Computed values

Within MS-PBEl, the (110) surface of TiW4 [I4/m] (19.9 Å film) is found to have a mean density of states in a window of roughly ±0.2 eV centred on E$_F$ of 0.720 states/eV per atom.
Within GGA-PBEsol, orthorhombic BaCuSnSb [#63] is found to have a lowest ω$_{opt}$(Γ) (< 0 if imaginary) of 23.98 cm⁻¹.
Within r2SCAN+D3(BJ), rhombohedral In$_2$Sb$_2$S$_3$Te$_3$ [#160] is found to have a formation enthalpy of -0.41 eV atom⁻¹.
Rh$_{Ru}$ in rhombohedral Na$_4$RuH$_6$ [#167] (site fraction 1/4) was studied in GGA-PBEsol, where its calculated largest energy gap near the Fermi level equals 1.604 eV and its calculated energy gap between occupied and unoccupied states equals 0.000 eV.